DFT results

* ZrO2 in the tetragonal P42/nmc structure with Y replacing 12.5% of the cations, charge-balanced by vacancies on 3.12% of the O sites, fully relaxed Zr28Y4O62 supercell, one special quasi-random structure: PBEsol (remark: the same calculation in r2SCAN+rVV10 missed its lab check) ε_r^S (static, mean) 38.8, minimum principal value of the static relative permittivity tensor at fixed strain 29.5, intermediate principal component of the static permittivity tensor (clamped) 38.7, maximum principal value of the clamped static dielectric tensor (constant strain) 48.2
* polar orthorhombic ZrO2 (space group Pca2_1) with 6.25% of the cations replaced by Lu and 6.25% by Nb, fully relaxed Zr28Lu2Nb2O64 supercell, one special quasi-random structure: r2SCAN+rVV10 ε_r^S (static, mean) 25.7, low-frequency dielectric constant along [100], the long axis, at constant strain 21.9, low-frequency dielectric constant along [010], clamped cell 27.7, ε_33^S (static, polar axis c) 27.3
* aluminum- and yttrium-doped Pca2_1 ZrO2 with the two dopants on 3.12% and 3.12% of the cation sites respectively and 1.56% of the O sites vacant for charge compensation, fully relaxed Zr30AlYO63 supercell, one special quasi-random structure: HSE06 ε_r^S (static, mean) 25.2, low-frequency dielectric constant along [100], the long axis, at constant strain 20.3, low-frequency dielectric constant along [010], clamped cell 26.8, ε_33^S (static, polar axis c) 28.6
* Co-doped monoclinic ZrO2 (P21/c) with Co on 3.12% of cation sites and charge-compensating vacancies on 1.56% of O sites, fully relaxed Zr31CoO63 supercell, one special quasi-random structure: r2SCAN+rVV10 ε_r^S (static, mean) 19.5, minimum principal value of the static relative permittivity tensor at fixed strain 16.1, intermediate principal component of the static permittivity tensor (clamped) 20.5, maximum principal value of the clamped static dielectric tensor (constant strain) 21.8
* polar o-ZrO2 with 6.25% of the cations replaced by Gd and 1.56% of the O sites left vacant as compensation, (001) film, -2% biaxial strain, one Zr30Gd2O63 SQS: PBEsol (remark: not checked against measurements) ε_r^S (static, mean) 31.8, static dielectric constant perpendicular to the film plane at constant strain 44.7, mean electronic dielectric constant 5.44, low-frequency dielectric constant along [100], the long axis, at constant strain 21.5, low-frequency dielectric constant along [010], clamped cell 29.2, ε_33^S (static, polar axis c) 44.7
* tetragonal (P42/nmc) ZrO2 with Gd on 3.12% of the cation sites and F on 1.56% of the anion sites, stress-free, one quasi-random Zr31GdO63F cell: r2SCAN+rVV10 (remark: this method missed its lab check) ε_r^S (static, mean) 49.5, minimum principal value of the static relative permittivity tensor at fixed strain 18.5, intermediate principal component of the static permittivity tensor (clamped) 62.7, maximum principal value of the clamped static dielectric tensor (constant strain) 67.2
* t-phase ZrO2 (space group P42/nmc), lattice-matched to the polar phase's (011) plane under +2% biaxial strain, in its own preferred orientation by energy: PBEsol (remark: the same calculation in r2SCAN+rVV10 missed its lab check; linear only in small fields; functionals disagree widely) ε_r^S (static, mean) 61.3, static permittivity normal to the film at fixed strain, with its fourfold axis in the film's plane 46.4, minimum principal value of the static relative permittivity tensor at fixed strain 18.8, intermediate principal component of the static permittivity tensor (clamped) 46.4, maximum principal value of the clamped static dielectric tensor (constant strain) 118.7
* P21/c monoclinic phase of Hf0.5Zr0.5O2 with Sn dopants occupying 6.25% of cation sites, +2% biaxial strain relative to the polar phase's (001) plane, lowest-energy orientation for this phase, one Hf15Zr15Sn2O64 SQS cell: LDA (remark: not checked against measurements) ε_r^S (static, mean) 18.2, static permittivity normal to the film at fixed strain, with its long axis in the film's plane and its twofold axis in the film's plane 20.8, mean electronic dielectric constant 5.10, minimum principal value of the static relative permittivity tensor at fixed strain 15.3, intermediate principal component of the static permittivity tensor (clamped) 18.5, maximum principal value of the clamped static dielectric tensor (constant strain) 20.9
* Er-doped monoclinic HfO2 (P21/c) with Er on 6.25% of cation sites and charge-compensating vacancies on 1.56% of O sites, 0% biaxial strain relative to the polar phase's (001) plane, lowest-energy orientation for this phase, one Hf30Er2O63 SQS cell: LDA (remark: not checked against measurements) ε_r^S (static, mean) 17.0, static κ normal to the film at fixed strain, long axis out-of-plane, 2-fold axis in-plane 14.5, mean electronic dielectric constant 4.93, minimum principal value of the static relative permittivity tensor at fixed strain 14.2, intermediate principal component of the static permittivity tensor (clamped) 18.0, maximum principal value of the clamped static dielectric tensor (constant strain) 18.8
* t-phase (P42/nmc) Hf0.5Zr0.5O2 with Sn dopants on 6.25% of cation sites and non-charge-compensating vacancies on 3.12% of O sites, fully relaxed Hf15Zr15Sn2O62 supercell, one special quasi-random structure: HSE06 (remark: the same calculation in r2SCAN+rVV10 missed its lab check; the tetragonal cell is distorted, and is tetragonal only on average) ε_r^S (static, mean) 34.8, minimum principal value of the static relative permittivity tensor at fixed strain 19.1, intermediate principal component of the static permittivity tensor (clamped) 38.8, maximum principal value of the clamped static dielectric tensor (constant strain) 46.6
* Hf0.5Zr0.5O2 in the tetragonal P42/nmc structure with Mg replacing 9.38% of the cations, charge-balanced by vacancies on 4.69% of the O sites, fully relaxed Zr15Hf14Mg3O61 supercell, one special quasi-random structure: LDA (remark: the same calculation in r2SCAN+rVV10 missed its lab check) ε_r^S (static, mean) 31.7, minimum principal value of the static relative permittivity tensor at fixed strain 21.0, intermediate principal component of the static permittivity tensor (clamped) 35.9, maximum principal value of the clamped static dielectric tensor (constant strain) 38.3
* Hf0.25Zr0.75O2:Ce (Pca2₁, Ce on 3.12% of cation sites), fully relaxed Zr24Hf7CeO64 supercell, one special quasi-random structure: PBEsol ε_r^S (static, mean) 26.1, low-frequency dielectric constant along [100], the long axis, at constant strain 22.6, low-frequency dielectric constant along [010], clamped cell 28.5, ε_33^S (static, polar axis c) 27.2
* gadolinium- and scandium-doped Pca2_1 ZrO2 with the two dopants on 6.25% and 6.25% of the cation sites respectively and 3.12% of the O sites vacant for charge compensation, fully relaxed Zr28Gd2Sc2O62 supercell, one special quasi-random structure: LDA (remark: a more distorted form of the stress-free polar phase is lower) ε_r^S (static, mean) 28.2, low-frequency dielectric constant along [100], the long axis, at constant strain 21.6, low-frequency dielectric constant along [010], clamped cell 26.3, ε_33^S (static, polar axis c) 36.7
* aluminum- and gallium-doped Pca2_1 ZrO2 with the two dopants on 6.25% and 6.25% of the cation sites respectively and 3.12% of the O sites vacant for charge compensation, fully relaxed Zr28Al2Ga2O62 supercell, one special quasi-random structure: r2SCAN (remark: the polar phase is strongly distorted) ε_r^S (static, mean) 27.7, low-frequency dielectric constant along [100], the long axis, at constant strain 20.8, low-frequency dielectric constant along [010], clamped cell 28.9, ε_33^S (static, polar axis c) 33.5
* polar orthorhombic ZrO2 (space group Pca2_1) with 6.25% of the cations replaced by Lu and 6.25% by Ta, fully relaxed Zr28Lu2Ta2O64 supercell, one special quasi-random structure: HSE06 ε_r^S (static, mean) 24.9, low-frequency dielectric constant along [100], the long axis, at constant strain 21.1, low-frequency dielectric constant along [010], clamped cell 27.2, ε_33^S (static, polar axis c) 26.5
* a (001) superlattice of rutile TiO2 and GeO2, 1 and 3 cation planes in turn, stress-free, space group Cmmm, the ideal rutile cell's axes a ≤ b, single domain at 0 K and fixed strain: r2SCAN+rVV10 with PBEsol's Born charges and ε∞ (remark: this method missed its lab check; undoped rutile TiO2 comes out much too soft) average static dielectric constant 22.2, out-of-plane ε_s 18.1, total (electronic + ionic) dielectric constant along a 24.2, zero-frequency dielectric constant for E ∥ b 24.2, c-axis static dielectric constant 18.1